First-principles data

Q: What does r2SCAN+rVV10 give for trigonal Cd2MgP2 in P-3m1?
A: The shear modulus is 26 GPa and the Young's modulus is 68 GPa.

Q: What does PBEsol give for tetragonal TiZnK2Se4 in I-42m?
A: The shear modulus is 16 GPa and the Young's modulus is 40 GPa.

Q: What does an optimally tuned hybrid (PBE-based, with a spin-orbit correction) give for tetragonal ordered Hg0.25Cd0.25Zn0.5S in I-42m?
A: The calculated Eg,dir − Eg,fund (OT hybrid functional) is 0.00 eV.

Q: What does HSE06 give for PdGe2O6 in P-31m?
A: The calculated E_gap is 1.78 eV.

Q: What does HSE06 give for monoclinic Se6O11F2 in C2?
A: The calculated minimum direct band gap is 5.32 eV and the bandgap calculated with spin–orbit coupling (SOC) is 5.16 eV.

Task: estimate the r2SCAN result for the (231) surface of TiAl4 in I4/m.
Answer: E_surf 1.32 J/m²

Q: What does r2SCAN give for rhombohedral SnCa2Li6S6 in R-3?
A: The bulk elastic modulus is 50 GPa.

Q: What does HSE06 give for Li3MgZrNb3W4O24 in Pmm2?
A: The bandgap calculated with spin–orbit coupling (SOC) is 3.67 eV.

Task: estimate the r2SCAN result for cubic CuFe2Mo3N in Fd-3m.
Answer: ρ 9.14 g/cc, signed distance to the hull of all other phases (positive above) 73 meV per atom, cohesive energy of the solid 5.07 eV per atom and Fermi-level density of states 0.36 per eV per atom

Q: What does r2SCAN give for monoclinic Ac4SbS3 in C2/m?
A: The atomic volume is 31.0 Å3/atom.

Q: What does r2SCAN give for cubic GaNb6Ge in Pm-3?
A: The atomic volume is 17.1 Å3/atom.

Q: What does r2SCAN give for monoclinic CuGe2P3 in Cc (temperature: 300)?
A: The r2SCAN Boltzmann-transport lattice thermal conductivity κl along the best-conducting direction at 300 K is 40.59 W m⁻¹ K⁻¹, the average lattice thermal conductivity κL at 300 K without isotope scattering (Boltzmann transport equation, r2SCAN) is 41.48 W m⁻¹ K⁻¹, the r2SCAN BTE 4ph share of heat-carrying phonon scattering at T = 300 K is 8.8 %, the phonon mean free path at 50% cumulative lattice thermal conductivity at 300 K (BTE, r2SCAN) is 306.1 nm, the κL along a at 300 K (BTE, r2SCAN) is 40.23 W m⁻¹ K⁻¹ and the b-axis lattice thermal conductivity at 300 K from the Boltzmann transport equation with r2SCAN is 37.41 W m⁻¹ K⁻¹.
When CuGe2P3 (phase not stated) is measured, the thermal conductivity is 3.76 W/(m K) (300 K).

Task: estimate the Meep, on r2SCAN result for tetragonal NbGeAs in P4/nmm.
Answer: wire grid polarizer contrast ratio at 365 nm 52.1 dB and wire grid polarizer transmission (365 nm) 57 %

Task: estimate the r2SCAN+rVV10 result for hexagonal Sc2SbTe in P63/mmc.
Answer: unscreened plasma frequency along a 3.64 eV, intraband plasma frequency for b-axis polarisation 3.64 eV, ħω_p,c 2.04 eV and maximum plasma frequency over all directions 3.64 eV

Q: What does HSE06 give for orthorhombic BeCdGeO4 in Pnma?
A: The calculated minimum direct band gap is 3.77 eV and the ρ is 5.83 g/cc.

Q: What does r2SCAN+rVV10 give for cubic TaTl3Te4 in I-43m?
A: The calculated Kane parameter Ep for the transition across the lowest direct bandgap is 0.00 eV.

Task: estimate the r2SCAN result for the monoclinic GaFe3Mn (11-1) surface in P21/m.
Answer: work function 3.82 eV

Task: estimate the r2SCAN result for the (105) surface of BaAl2Ge2 in I4/mmm.
Answer: work function 3.17 eV

Task: estimate the Boltzmann equation in r2SCAN result for monoclinic Cr3Cs2Te4 in C2/c (temperature: 600).
Answer: mean phonon Γ/ω at 600 K (r2SCAN BTE) 7.34 %

Task: estimate the r2SCAN+U result for orthorhombic VMgSiO4 in Pnma.
Answer: atomic volume 10.6 Å3/atom

Q: What does r2SCAN give for the rhombohedral Au3Ag3Ge4Si6P12 (40-41) surface in R3m (remark: may be polar)?
A: The E_surf is 1.00 J/m².

Task: estimate the r2SCAN result for monoclinic Be2B2O5 in Cc.
Answer: r2SCAN electronic dielectric constant 2.96

Q: What does r2SCAN give for NaAl4W3Re4O27 in Pmc21 (wavelength: 633, thickness: 10)?
A: The smallest eigenvalue of the plasma frequency tensor is 0.00 eV, the ratio of the two largest principal plasma energies (smaller/larger) is 0.98, the optical transmission window width above the lowest-energy plasmon is 1.41 eV, the 633 nm reflectivity is 7 %, the localized surface plasmon resonance quality factor −ε1/ε2 at 633 nm is 0.00 and the CIE 1976 lightness (L*) is 28.

Q: What does r2SCAN give for triclinic LiSi11B6 in P-1?
A: The E_f is 0.12 eV per atom.

Task: estimate the Boltzmann equation in r2SCAN result for tetragonal Zr7CeO16 in I-4m2 (temperature: 300).
Answer: κl,avg at T = 300 K (r²SCAN) 2.4 W m⁻¹ K⁻¹, smallest eigenvalue of the κL tensor at 300 K (r2SCAN-BTE) 2.33 W m⁻¹ K⁻¹, κph anisotropy ratio (max/min, 300 K, r2SCAN-BTE) 1.07, mean phonon Γ/ω at 300 K (r2SCAN BTE) 6.80 % and proportion of κL due to wave-like phonon tunnelling at 300 K (Boltzmann equation, r2SCAN) 45.09 %

Q: What does r2SCAN+rVV10 give for the orthorhombic HfY2S5 (011) surface in Pnma?
A: The E_surf is 0.86 J/m².

Q: What does r2SCAN give for Hf2ReRh in Fm-3m?
A: The calculated E_gap is 0.00 eV.

Task: estimate the r2SCAN+U result for monoclinic Ni3Zn2O8 in C2/m.
Answer: net spin moment 0.00 μB per atom

Task: estimate the r2SCAN+U result for orthorhombic Cu2BaO4 in Pnma (temperature: 300).
Answer: c-axis lattice thermal conductivity at 300 K from the Boltzmann transport equation with r2SCAN+U 20.78 W m⁻¹ K⁻¹

Task: estimate the a fit to the RPA's screening (on r2SCAN's bands) result for Sr6Sn2NF in Fm-3m.
Answer: screening wave vector 1.15 Å⁻¹

Q: What does perturbation theory (r2SCAN) give for orthorhombic TaTiKO5 in Pnma (temperature: 300, bands: hse06, carriers: holes, doping: 19)?
A: The ε∞ (AMSET input) is 3.9.

Q: What does r2SCAN give for layered LiTiO2 in R-3m?
A: The bulk elastic modulus is 134 GPa.